Compound  Symmetry  Case  Functional  Remark  Result
amorphous In-Ga oxide (In:Ga = 3:1)  -  O atom (bonded to 3 In and 1 Ga; 2.71 Å from the defect) at an O vacancy holding two H (charge 0; as two H on metals; the missing O was bonded to 3 In and 1 Ga; nearest metals In at 2.1 Å, Ga at 2.2 Å, In at 2.3 Å, In at 2.4 Å and In at 3.3 Å)  DFT (r2SCAN)  not checked against measurements; a learned potential made the glass; with the core hole its sign may differ  initial-state O 1s binding-energy shift (relative to its element's mean in the defect-free film) 0.12 eV; initial-state O 1s binding-energy shift (relative to the same atom without the defect) 0.33 eV
a-GaZnO (Ga:Zn = 1:5)  -  Zn atom (bonded to 5 O; 2.27 Å from the defect) at interstitial H (charge -1; as a hydroxyl; nearest metals Zn at 2.3 Å, Zn at 2.3 Å, Zn at 2.4 Å, Zn at 2.4 Å and Zn at 2.5 Å)  DFT (r2SCAN)  not checked against measurements; a learned potential made the glass; it may ionize in a larger cell; metals trap two of the electrons, and in HSE06 such forms are almost never as stable as charge +1; includes a lasting rearrangement of the glass; without the cell's charged background, about 0.2 eV higher per unit of positive charge; with the core hole its sign may differ  initial-state Zn 1s binding-energy shift (relative to its element's mean in the defect-free film) -0.44 eV; initial-state Zn 1s binding-energy shift (relative to the same atom without the defect) -0.25 eV
clean AlN(10$\bar{1}$0)  -  C atom (in C8H24N4Ta; bonded to 3 H and N; C-N 1.48 Å; one of 6 alike) of reacted Ta(NMe2)5 (split into C8H24N4Ta (on Al and N) and C2H6N (on Al)), coverage 0.59 per nm²  r²SCAN on r²SCAN+rVV10 geometries  other products may be lower  Bader charge of C (ground state) 0.29 e; Bader charge of C (with the core hole, counting its charge) -0.81 e; adsorbate's gain of Bader electrons with the core hole (which overstates the charge transfer) 0.16; range of the initial-state C 1s shifts over the like atoms (highest less lowest) 0.35 eV
alpha-quartz SiO2  P3221  B on Si's site next to interstitial Na, in its lowest form at each charge  hybrid DFT (HSE06)  not checked against measurements  transition level above valence band (+1/0) 1.13 eV; pressure coefficient of the transition level's height above the valence band (+1/0) -69 meV/GPa; pressure coefficient of the transition level's depth below the conduction band (+1/0) 174 meV/GPa